Computed values

LDA run on TiRh2Al5 in Cm, monoclinic, +1.6% uniaxial strain parallel to [001] finished: N(E) within ~0.2 eV of EF = 0.543 states/eV per atom
WC run on WAl4 in I4/m, tetragonal finished: N(E) within ~0.2 eV of EF = 0.509 states/eV per atom
PBEsol run on EuCu2Si2 in I4/mmm, tetragonal, at p = 4 GPa finished: N(E) within ~0.2 eV of EF = 1.292 states/eV per atom, electron spin polarization in an energy window around EF = 76.21 %, maximum site-projected spin moment = 6.377 μ_B
rSCAN run on La2Cu2Au3 in C2/m, monoclinic, at p = 3 GPa finished: N(E) within ~0.2 eV of EF = 0.549 states/eV per atom
AM05 run on Hf6NO in R-3, rhombohedral, at p = 6 GPa finished: N(E) within ~0.2 eV of EF = 0.499 states/eV per atom
optB88-vdW run on Zr2Si in I4/mcm, tetragonal, -0.75% uniaxial strain parallel to [001] finished: N(E) within ~0.2 eV of EF = 0.517 states/eV per atom
r2SCAN run on Zr3CoPd2Ge3 in Amm2, orthorhombic finished: N(E) within ~0.2 eV of EF = 0.667 states/eV per atom
r2SCAN run on ScTi4Mg5 in P4/mmm, tetragonal finished: N(E) within ~0.2 eV of EF = 0.767 states/eV per atom, electron spin polarization in an energy window around EF = 2.96 %, maximum site-projected spin moment = 0.741 μ_B
PBEsol run on Pt2Ti3Si4 in P3m1 finished: N(E) within ~0.2 eV of EF = 0.851 states/eV per atom
HSE12 run on C11b Cr2Al in I4/mmm finished: N(E) within ~0.2 eV of EF = 0.391 states/eV per atom, average Fermi velocity = 5.662 10⁵ m/s
HSE06 run on LuFeSi in P4/nmm, tetragonal finished: N(E) within ~0.2 eV of EF = 0.497 states/eV per atom, G_VRH = 76.24 GPa, Young's modulus E in the Hill approximation = 187.2 GPa, second-order elastic constant C11 = 267.6 GPa, second-order elastic constant C12 = 65.97 GPa, second-order elastic constant C13 = 62.13 GPa
HSEsol run on MgLaIrGe2 in I-4m2 finished: N(E) within ~0.2 eV of EF = 0.303 states/eV per atom
PBEsol run on Rb3RhO4 in I4/mmm, tetragonal, -1% uniaxial strain parallel to [100] finished: N(E) within ~0.2 eV of EF = 0.542 states/eV per atom, electron spin polarization in an energy window around EF = 98.91 %, maximum site-projected spin moment = 0.902 μ_B, strain energy Es = 0.447 meV/atom, uniaxial stress (tension positive) = -0.688 GPa
PBEsol run on Ir2PbGa2 in P63/mmc, hexagonal finished: N(E) within ~0.2 eV of EF = 0.393 states/eV per atom, G_VRH = 34.85 GPa, Young's modulus E in the Hill approximation = 96.22 GPa, second-order elastic constant C11 = 151.2 GPa, second-order elastic constant C12 = 114.6 GPa, second-order elastic constant C13 = 122.8 GPa
r2SCAN-L run on CaGe2P2 in R-3m, +1.6% biaxial strain in the (0001) plane finished: N(E) within ~0.2 eV of EF = 0.054 states/eV per atom
r2SCAN run on Ti2Ag3 in P4/nmm, tetragonal finished: N(E) within ~0.2 eV of EF = 0.452 states/eV per atom, electron spin polarization in an energy window around EF = 7.61 %, maximum site-projected spin moment = 0.647 μ_B, relative total energy (I4/mmm phase taken as zero) = -59.95 meV/atom
r2SCAN run on CaFeSn in P4/nmm, tetragonal finished: N(E) within ~0.2 eV of EF = 0.736 states/eV per atom, electron spin polarization in an energy window around EF = -43.47 %, maximum site-projected spin moment = 2.898 μ_B
PBEsol run on TiAu4 in I4/m, tetragonal, +1% uniaxial strain parallel to [100] finished: N(E) within ~0.2 eV of EF = 0.659 states/eV per atom, strain energy Es = 0.440 meV/atom, uniaxial stress (tension positive) = 0.977 GPa
EV93 run on Ba2OsAs2 in I4/mmm finished: N(E) within ~0.2 eV of EF = 0.443 states/eV per atom, electron spin polarization in an energy window around EF = -44.59 %, maximum site-projected spin moment = 0.363 μ_B
TM run on Mo2NiPt in Pmm2, orthorhombic, at p = 6 GPa finished: N(E) within ~0.2 eV of EF = 0.785 states/eV per atom, average Fermi velocity = 3.384 10⁵ m/s
r2SCAN run on VTiTaGe3 in Imm2, orthorhombic finished: N(E) within ~0.2 eV of EF = 0.743 states/eV per atom
PBEsol+SOC run on Ir5CuAl4 in P4/mmm, tetragonal finished: N(E) within ~0.2 eV of EF = 0.300 states/eV per atom
vdW-DF-cx run on HfWSe4 in P2/m finished: N(E) within ~0.2 eV of EF = 0.534 states/eV per atom
r2SCAN run on HfRh5 in Cmmm, orthorhombic, -0.5% (001) biaxial strain finished: N(E) within ~0.2 eV of EF = 1.078 states/eV per atom, strain energy Es = 0.833 meV/atom, average in-plane stress (σxx + σyy)/2 (tensile > 0) = -1.912 GPa
HISS run on Sr2InBi5 in Cmmm, orthorhombic, +4.5% shear deformation between [100] and [010] (remark: doubtful: it relaxed to a cell whose proportions differ from the given one's by over 8%) finished: N(E) within ~0.2 eV of EF = 0.409 states/eV per atom, strain energy Es = 6.197 meV/atom, τ = 1.428 GPa
r2SCAN+D3(BJ) run on Ta2HfS2Se4 in P3m1, at 4 GPa finished: N(E) within ~0.2 eV of EF = 0.535 states/eV per atom
r2SCAN run on CoPtPd2 in Pmmm finished: N(E) within ~0.2 eV of EF = 0.917 states/eV per atom, average Fermi velocity = 3.465 10⁵ m/s, electron spin polarization in an energy window around EF = -53.43 %, maximum site-projected spin moment = 2.298 μ_B
PBEsol run on Pt4S in P-421c, tetragonal (remark: doubtful: the average over energy may be far from the value at the Fermi level itself, and can even change the other way) finished: N(E) within ~0.2 eV of EF = 0.506 states/eV per atom
LDA run on WCo7 in Fm-3m, cubic, +1% (001) biaxial strain finished: N(E) within ~0.2 eV of EF = 1.232 states/eV per atom, electron spin polarization in an energy window around EF = -24.09 %, maximum site-projected spin moment = 1.605 μ_B, MAE per atom (> 0 for easy axis) = -0.032 meV/atom, E_MCA/V (easy axis positive) = -0.487 MJ/m³, orbital moment of the most magnetic element = 0.046 μ_B
BEEF-vdW run on Mg4PdCu2 in R-3m, rhombohedral finished: N(E) within ~0.2 eV of EF = 0.378 states/eV per atom
PBEsol run on TaCo2Al5 in I4/mmm, at 3 GPa finished: N(E) within ~0.2 eV of EF = 0.201 states/eV per atom
WC run on TaRu4Au in F-43m finished: N(E) within ~0.2 eV of EF = 1.377 states/eV per atom